First-principles data

| Formula | Case | Method | Remark | Result |
|---|---|---|---|---|
| Mo(CO)₂ on CO-precovered Mo(110) (8.9 CO/nm²) | cell cross-section 1.12 nm^2 | rev-vdW-DF2 | an adsorbed state may be short-lived | shortest bond from adsorbate Mo to surface Mo 2.53 Å; shortest bond from adsorbate C to surface Mo 2.09 Å; shortest bond from adsorbate O to surface Mo 2.15 Å; longest Mo-C bond length within the adsorbate 2.45 Å; longest C-O bond length within the adsorbate 1.28 Å; Mo-O bond length within the adsorbate 2.09 Å |
| MoO(NH)Cl₄/β-Mo₂N(001) (mixed Mo/N termination) | - | rev-vdW-DF2 | - | shortest bond from adsorbate Mo to surface Mo 2.73 Å; shortest bond from adsorbate Cl to surface Mo 2.44 Å; shortest bond from adsorbate N to surface Mo 1.99 Å; shortest bond from adsorbate O to surface Mo 2.05 Å; longest Mo-Cl bond length within the adsorbate 2.70 Å; Mo-N bond length within the adsorbate 1.89 Å |